Relaxed structures from a DFT study of Al on C's site next to Si on C's site in C (Fd-3m)

They can include metastable forms, forms that only their symmetry keeps from distorting, and reference structures, such as a clean host or a free molecule. Many lattices were held, and may come from another functional. Learned potentials proposed many of the starting structures, and made any amorphous part.

A supercell with the defect (1 Al, 214 C and 1 Si atoms, charge +1), relaxed in r2SCAN:
216
Lattice="0 0 10.6793 0 -10.6793 0 10.6793 0 0" pbc="T T T"
C 4.043 -6.712 0.207
C 0.438 -10.243 0.443
C 4.005 -10.239 0.433
C 7.571 -10.241 0.438
C 2.214 -8.462 0.433
C 5.813 -8.482 0.409
C 9.325 -8.473 0.438
C 0.391 -6.725 0.426
C 7.569 -6.675 0.433
C 5.793 -4.884 0.433
C 9.343 -4.897 0.446
C 4.055 -3.06 0.426
C 7.573 -3.108 0.443
C 2.227 -1.333 0.446
C 5.803 -1.316 0.438
C 9.346 -1.337 0.447
C 0.451 -3.121 0.468
Si 2.408 -5.078 0.63
C 3.1 -9.357 1.319
C 6.685 -9.354 1.325
C 10.209 -9.365 1.334
C 1.254 -7.612 1.333
C 4.947 -7.617 1.266
C 8.447 -7.568 1.33
C 6.687 -5.769 1.319
C 10.215 -5.787 1.337
C 8.456 -3.998 1.335
C 4.942 -3.923 1.333
C 3.117 -2.206 1.337
C 6.696 -2.2 1.334
C 10.231 -2.221 1.342
C 1.328 -0.447 1.335
C 4.898 -0.438 1.33
C 8.456 -0.446 1.334
C 1.289 -3.959 1.458
Al 3.693 -6.363 1.913
C 2.214 -10.239 2.225
C 5.786 -10.232 2.218
C 9.332 -10.242 2.224
C 0.4 -8.489 2.224
C 3.991 -8.492 2.21
C 7.562 -8.456 2.218
C 5.823 -6.661 2.21
C 9.331 -6.676 2.226
C 7.569 -4.884 2.225
C 5.82 -3.07 2.224
C 9.336 -3.107 2.233
C 0.437 -1.327 2.233
C 4.007 -1.322 2.226
C 7.572 -1.322 2.224
C 1.986 -6.709 2.26
C 0.391 -4.876 2.274
C 4.04 -4.655 2.26
C 2.206 -3.06 2.274
C 1.311 -9.359 3.116
C 4.894 -9.346 3.114
C 8.446 -9.345 3.114
C 6.676 -7.564 3.114
C 10.21 -7.571 3.121
C 8.447 -5.78 3.118
C 6.69 -3.981 3.116
C 10.201 -3.996 3.143
C 1.326 -2.191 3.143
C 4.901 -2.2 3.121
C 8.453 -2.215 3.119
C 3.11 -0.438 3.118
C 6.675 -0.437 3.114
C 10.224 -0.444 3.119
C 3.048 -7.616 3.166
C 1.254 -5.782 3.162
C 4.946 -5.717 3.166
C 3.112 -3.924 3.162
C 0.432 -10.24 4.011
C 3.999 -10.232 4.005
C 7.56 -10.23 4.003
C 2.19 -8.481 4.031
C 9.33 -8.457 4.007
C 5.778 -8.448 3.998
C 0.4 -6.674 4.039
C 3.99 -6.66 4.042
C 7.562 -6.668 4.005
C 2.213 -4.883 4.013
C 5.812 -4.86 4.031
C 9.325 -4.888 4.023
C 0.434 -3.104 4.019
C 4.004 -3.07 4.039
C 7.57 -3.102 4.011
C 2.218 -1.316 4.022
C 5.787 -1.321 4.007
C 9.341 -1.332 4.01
C 3.106 -9.354 4.904
C 6.671 -9.341 4.891
C 10.224 -9.346 4.896
C 1.311 -7.565 4.91
C 4.894 -7.564 4.896
C 8.446 -7.564 4.895
C 3.099 -5.769 4.907
C 6.684 -5.776 4.904
C 10.209 -5.784 4.916
C 1.327 -3.996 4.905
C 4.895 -3.981 4.91
C 8.45 -3.998 4.905
C 3.114 -2.2 4.915
C 6.676 -2.215 4.896
C 10.23 -2.22 4.906
C 1.329 -0.441 4.905
C 4.894 -0.437 4.895
C 8.451 -0.442 4.896
C 2.218 -10.24 5.79
C 5.784 -10.23 5.78
C 9.34 -10.236 5.786
C 0.432 -8.461 5.79
C 3.998 -8.456 5.781
C 7.56 -8.453 5.78
C 2.214 -6.675 5.789
C 5.786 -6.668 5.781
C 9.332 -6.675 5.791
C 0.438 -4.893 5.793
C 4.005 -4.883 5.789
C 7.571 -4.888 5.79
C 2.223 -3.108 5.793
C 5.792 -3.102 5.79
C 9.345 -3.112 5.793
C 0.442 -1.336 5.793
C 4.005 -1.322 5.791
C 7.566 -1.331 5.786
C 1.329 -9.355 6.67
C 4.894 -9.345 6.666
C 8.451 -9.346 6.671
C 3.11 -7.567 6.667
C 6.675 -7.564 6.666
C 10.224 -7.569 6.673
C 1.328 -5.785 6.676
C 4.898 -5.78 6.667
C 8.455 -5.785 6.675
C 3.115 -3.998 6.676
C 6.685 -3.998 6.67
C 10.236 -4.005 6.684
C 1.335 -2.227 6.684
C 4.899 -2.214 6.673
C 8.458 -2.223 6.678
C 3.115 -0.446 6.675
C 6.676 -0.442 6.671
C 10.232 -0.449 6.678
C 2.219 -8.473 7.545
C 5.787 -8.457 7.549
C 5.803 -4.888 7.545
C 0.442 -10.243 7.565
C 4.005 -10.241 7.551
C 7.566 -10.236 7.56
C 9.341 -8.46 7.561
C 0.437 -6.683 7.556
C 4.007 -6.676 7.551
C 7.572 -6.675 7.551
C 2.227 -4.897 7.563
C 9.346 -4.897 7.566
C 0.451 -3.121 7.577
C 4.014 -3.107 7.556
C 7.574 -3.112 7.565
C 2.228 -1.337 7.566
C 5.79 -1.332 7.561
C 9.348 -1.339 7.568
C 3.114 -9.365 8.429
C 10.23 -9.356 8.45
C 6.676 -9.346 8.444
C 1.326 -7.593 8.421
C 4.902 -7.571 8.43
C 8.453 -7.569 8.444
C 3.117 -5.787 8.436
C 6.696 -5.784 8.429
C 4.923 -3.996 8.421
C 6.686 -2.221 8.45
C 4.899 -0.444 8.444
C 10.231 -5.792 8.451
C 1.348 -4.018 8.469
C 8.464 -4.005 8.456
C 3.122 -2.222 8.451
C 10.241 -2.232 8.461
C 1.335 -0.454 8.456
C 8.458 -0.449 8.452
C 2.224 -10.243 9.337
C 5.792 -10.24 9.331
C 9.345 -10.244 9.341
C 0.435 -8.469 9.334
C 4.005 -8.489 9.299
C 7.57 -8.461 9.331
C 2.207 -6.724 9.29
C 5.82 -6.674 9.299
C 9.336 -6.683 9.336
C 4.055 -4.877 9.29
C 7.573 -4.893 9.337
C 5.8 -3.105 9.333
C 4.014 -1.327 9.336
C 7.574 -1.336 9.341
C 0.452 -4.918 9.351
C 2.248 -3.121 9.351
C 9.357 -3.121 9.35
C 0.451 -1.347 9.35
C 1.327 -9.354 10.226
C 4.896 -9.36 10.21
C 8.45 -9.355 10.228
C 3.114 -7.612 10.154
C 6.69 -7.566 10.21
C 10.201 -7.593 10.225
C 1.29 -5.909 10.19
C 4.942 -5.783 10.154
C 8.456 -5.785 10.227
C 3.239 -3.96 10.19
C 6.685 -3.997 10.226
C 10.249 -4.017 10.247
C 1.347 -2.239 10.247
C 4.923 -2.191 10.225
C 8.464 -2.227 10.234
C 10.236 -0.454 10.234
C 3.115 -0.447 10.227
C 6.685 -0.441 10.228
